Calculated properties

Within HSE06, antiperovskite La3InO (Pm-3m) is found to have a K0 of 71 GPa.

Within PBEsol, WIr4Al5 (P4/mmm) is found to have a K0 of 235 GPa.

RbAu3Si (R3m) was studied in PET-OMat-S (machine-learned potential), where its K0 equals 59 GPa.

Within r2SCAN+rVV10, SnGeSeTe (Pmn2_1) is found to have a K0 of 27 GPa.

Ti3S5O (P31m) was studied in rVV10, where its K0 equals 41 GPa.

Ni4HgSb (C2/m) was studied in MACE-MPA-0 (machine-learned potential), where its K0 equals 133 GPa.

Pd2AuIn (P4/mmm) was studied in PET-OMAD-S (machine-learned potential), where its K0 equals 155 GPa.

Within PBEsol, SrZn2PtGe (I4mm) is found to have a K0 of 82 GPa.